Calculated properties

ZrWS<sub>3</sub>Se [P3m1], neutral antisite sulfur on the selenium sublattice (S<sub>Se</sub>), 24 atoms per supercell by r²SCAN+D3(BJ) => mean density of states in a window of roughly ±0.4 eV centred on E<sub>F</sub> 0.183 states/eV per atom
PtTiSe<sub>2</sub>Te<sub>2</sub> [P-3m1] by rev-vdW-DF2 => mean density of states in a window of roughly ±0.4 eV centred on E<sub>F</sub> 0.586 states/eV per atom, electron spin polarization in an energy window around E<sub>F</sub> 20.87 %, largest local spin magnetic moment μ<sub>spin</sub> 0.273 Bohr magnetons